| compound | space group | functional | result |
|---|---|---|---|
| BaF | Fddd | r²SCAN | avg. on-site spring constant k of Ba 63 N/m; avg. on-site spring constant k of F 41 N/m |
| MnFeOTe | P2_1/m | r²SCAN | avg. on-site spring constant k of Mn 122 N/m; avg. on-site spring constant k of Fe 153 N/m; avg. on-site spring constant k of O 163 N/m; avg. on-site spring constant k of Te 105 N/m |
| Ba3Cu2Zn2As4 | P-3m1 | r2SCAN+rVV10 | avg. on-site spring constant k of Ba 73 N/m; avg. on-site spring constant k of Cu 67 N/m; avg. on-site spring constant k of Zn 67 N/m; avg. on-site spring constant k of As 105 N/m |
| NdAuGe | P6_3mc | r²SCAN | avg. on-site spring constant k of Nd 87 N/m; avg. on-site spring constant k of Au 97 N/m; avg. on-site spring constant k of Ge 116 N/m |
| Pr2Zn6Ge3 | P-62m | r²SCAN | avg. on-site spring constant k of Pr 108 N/m; avg. on-site spring constant k of Zn 79 N/m; avg. on-site spring constant k of Ge 133 N/m |
| ε-Cu3Sb | Pmmn | r²SCAN | avg. on-site spring constant k of Cu 63 N/m; avg. on-site spring constant k of Sb 105 N/m |
| TiVO3 | R3c | r2SCAN+U | avg. on-site spring constant k of Ti 284 N/m; avg. on-site spring constant k of V 250 N/m; avg. on-site spring constant k of O 195 N/m |
| AgGaTeSe | Cc | r2SCAN+rVV10 | avg. on-site spring constant k of Ag 52 N/m; avg. on-site spring constant k of Ga 137 N/m; avg. on-site spring constant k of Te 124 N/m; avg. on-site spring constant k of Se 128 N/m |
| Ca3GeO4Cl2 | Pnma | r²SCAN | avg. on-site spring constant k of Ca 113 N/m; avg. on-site spring constant k of Ge 599 N/m; avg. on-site spring constant k of O 219 N/m; avg. on-site spring constant k of Cl 55 N/m |
| LaOS | Cmce | r²SCAN | avg. on-site spring constant k of La 182 N/m; avg. on-site spring constant k of O 125 N/m; avg. on-site spring constant k of S 125 N/m |
| C4H14MnN8O6 | P-1 | r2SCAN+rVV10 | avg. on-site spring constant k of Mn 145 N/m; avg. on-site spring constant k of C 824 N/m; avg. on-site spring constant k of O 530 N/m; avg. on-site spring constant k of N 599 N/m; avg. on-site spring constant k of H 242 N/m |
| Zr(HPO3)2 | P-3 | r2SCAN+rVV10 | avg. on-site spring constant k of Zr 397 N/m; avg. on-site spring constant k of H 163 N/m; avg. on-site spring constant k of P 977 N/m; avg. on-site spring constant k of O 349 N/m |
| Ba4OCl6 | P6_3mc | r2SCAN+rVV10 | avg. on-site spring constant k of Ba 88 N/m; avg. on-site spring constant k of O 101 N/m; avg. on-site spring constant k of Cl 44 N/m |
| AgFe(SeO4)2 | C2/m | r2SCAN+U | avg. on-site spring constant k of Ag 44 N/m; avg. on-site spring constant k of Fe 230 N/m; avg. on-site spring constant k of Se 889 N/m; avg. on-site spring constant k of O 255 N/m |
| KNaZnO2 | C2/c | r²SCAN | avg. on-site spring constant k of K 39 N/m; avg. on-site spring constant k of Na 83 N/m; avg. on-site spring constant k of Zn 174 N/m; avg. on-site spring constant k of O 134 N/m |
| Cs3CdBr5 | I4/mcm | r2SCAN+rVV10 | avg. on-site spring constant k of Cs 26 N/m; avg. on-site spring constant k of Cd 110 N/m; avg. on-site spring constant k of Br 44 N/m |